1. interstitial hydrogen in amorphous InGaZnO4 quenched at 270 K/ps, mean for O sites in Ga1Zn2 coordination: r2SCAN (remark: a learned potential made the glass; not checked against measurements) energy relative to the average O site (charge +1) -0.26 eV